Computed values

1. Ti3Cu (space group Pm-3m), V substituting for Ti, 1 in 24: r2SCAN substitutional energy 0.09 eV
2. Sn2GeSiO8 (space group Imm2), neutral F interstitial, 36-atom cell, from the pure elements: r²SCAN+D3(BJ)-ATM (remark: doubtful: it includes the strain energy of another functional's geometry) energy of formation 1.46 eV
3. 9R Li (space group R-3m), (0001) surface, 22.3 Å film: BLYP vacuum work function 2.80 eV; vs measured: Li (phase not stated): work function 2.9 eV (polycrystal, not well substantiated, field emission)
4. Cd2MgSSe2 (space group P3m1, No. 156): r²SCAN-L calculated lowest direct bandgap 1.270 eV
5. RbCsGeCl3Br (space group Amm2, No. 38): N12-SX (remark: doubtful: it includes the strain energy of another functional's geometry) energy relative to the composition-weighted average of Cs2GeCl3Br and Rb2GeCl3Br in their I4mm forms 2.116 meV/atom
6. Ti5Ta (space group P-62m), (10-10) surface, 17.4 Å film: r2SCAN vacuum work function 3.20 eV
7. Cu7Ni (space group P2/m, No. 10), neutral point defect V(Cu) (site 4 of 5), 32-atom supercell: r2SCAN average outward breathing displacement of the defect's nearest neighbours -0.023 Å, maximum displacement of a host atom from its unrelaxed position 0.026 Å
8. Cu3Ge (space group I4/mmm, No. 139): HISS calculated band gap 0.00 eV